DFT results

We ran r²SCAN on an O atom (bonded to 2 In and 1 Ga; 2.43 Å from the defect) at interstitial H (charge -1; as a hydroxyl; nearest metals Ga at 2.5 Å, In at 2.6 Å, Zn at 2.8 Å, Zn at 2.9 Å and In at 3.1 Å) in amorphous InGaZnO4 (remark: such values missed their lab check; a learned potential made the glass; it may ionize in a larger cell; metals trap two of the electrons, and in HSE06 such forms are almost never as stable as charge +1) and found that its oxygen-17 quadrupolar coupling C_Q is 3.34 MHz and its quadrupole asymmetry parameter η is 0.58. When an O atom (bonded to 3 In and 1 Ga; 3.33 Å from the defect) at an O vacancy (charge +2; the missing O was bonded to 2 In and 1 Zn; nearest metals In at 2.1 Å, In at 2.4 Å, Zn at 2.7 Å, Ga at 3.1 Å and Zn at 3.4 Å) in amorphous 2:1:2 indium-gallium-zinc oxide is calculated with HSE06 on r2SCAN geometries (remark: such values missed their lab check; a learned potential made the glass), the oxygen-17 quadrupolar coupling C_Q is -1.42 MHz. We ran r2SCAN with semicore states on an O atom (bonded to 1 In, 1 Ga and 1 Zn at 1.85 to 2.10 Å) in amorphous 5:1:3 indium-gallium-zinc oxide (defect-free, quenched sample 4) (remark: such values missed their lab check; a learned potential made the glass) and found that its oxygen-17 quadrupolar coupling C_Q is 4.65 MHz. When an O atom (bonded to 4 In; 3.36 Å from the defect) at an O vacancy (charge +2; the missing O was bonded to 3 In; nearest metals In at 2.2 Å, In at 2.4 Å, In at 2.6 Å, In at 3.2 Å and Zn at 3.3 Å) in a-InZnO (In:Zn = 2:1) is calculated with r²SCAN (remark: such values missed their lab check; a learned potential made the glass), the oxygen-17 quadrupolar coupling C_Q is 1.01 MHz and the quadrupole asymmetry parameter η is 0.69.